Computed values

r2SCAN+rVV10 predicts that KIn5S8 (Cm, No. 8) has a density of 4.39 g/cm³, an energy above competing phases of -6 meV/atom and a cohesive energy of 3.66 eV/atom.

r2SCAN+DMFT at 600 K with a fixed double counting gives Heusler Ni2MnSn (Fm-3m) (remark: sensitive to the assumed scattering) a paramagnet's power factor at 600 K by DMFT of 5.2 μW/(cm K²).

DFT-r2SCAN predicts that AlTi3N4 (Pm-3m, No. 221) has an energy of formation of -1.71 eV per atom.

DFT-HSE06 gives Mg2SnSiP4 (I-4) an energy of formation of -0.44 eV per atom.

G0W0@r2SCAN, with spin-orbit coupling where it matters, at 300 K predicts that ScInTe3 (Cmc21, No. 36) (start: r²SCAN, carriers: electrons) has a density-of-states mass of the electrons by G0W0 of 2.12 mₑ.

Boltzmann equation in r2SCAN gives BaCaFeN2 (C2/m) a share of the lattice thermal conductivity that is tunnelling between modes in r2SCAN at 300 K of 1.91 % and a mean width of the phonons, as a share of their frequency, in r2SCAN at 300 K of 1.9 %.

r2SCAN+rVV10 gives LaSc3S6 (113) (P21/m, No. 11) a surface energy of 0.87 J/m².

DFT-r2SCAN gives YCuIn2 (I4/mmm, No. 139) a density of 7.43 g/cm³, an energy above competing phases of 20 meV/atom, a cohesive energy of 3.65 eV/atom and a states at Fermi level of 0.28 per eV per atom.

PBE0 gives CsSrLaF6 (I4mm, No. 107) a volume of 19.1 Å³ per atom.

DD-RSH-CAM with spin-orbit coupling gives Lu3SbO7 (Cmcm, No. 63) a calculated excess of the least direct gap over the band gap by DD-RSH-CAM of 0.29 eV.

strained cells' stresses (r2SCAN) predicts that α-KNO3 (Pnma, No. 62) has a longitudinal modulus, as AMSET was given it of 32 GPa.

DFT-HSE06 predicts that HgCd2Te2Se (Cmc21, No. 36) has a calculated band gap of 1.01 eV.